Calculated properties

PBE run on wurtzite BeO (P63mc) finished: longitudinal speed of sound = 11.8 km/s, transverse speed of sound = 7.21 km/s, Debye temperature = 1237 K [experimental value: longitudinal speed of sound = 12.157 km/s (wurtzite, 298 K, Hill average of single-crystal elastic constants, ultrasonic pulse), transverse speed of sound = 7.35 km/s (ZnO structure, polycrystal), Debye temperature = 1173 K]